Computed values

We ran DFT-PBE on Ga5As4Sb (R3m) and found that its cell volume per atom is 25 Å^3/atom.
When SnReSTe3 (P3m1) is calculated with r2SCAN+rVV10, the cell volume per atom is 25 Å^3/atom.